Simulation summary

| Formula | Case | Method | Remark | Ga 2p core-level shift (CLS) from the mean Ga binding energy in the pristine film [eV] |
|---|---|---|---|---|
| amorphous Ga-Zn mixed oxide with a molar Ga-to-Zn ratio of 2:1 | Ga atom (with a share of the trapped electrons; neighbours O at 1.88, 1.90 and 1.93 Å; nearest metal Ga at 2.59 Å; 1.49 Å from the defect) at an O vacancy with one H 2.8 Å away (charge -1; as H on metal; the missing O was bonded to 2 Ga and 1 Zn; the metals nearest to the vacant site are Ga at 1.5 Å, Ga at 1.5 Å, Zn at 2.6 Å, Ga at 3.5 Å and Zn at 3.5 Å) | HSE06 ΔSCF on r²SCAN geometries | not checked against measurements; a learned potential made the glass; metals trap two of the electrons; without the cell's charged background, about 0.2 eV higher per unit of positive charge | -0.43 |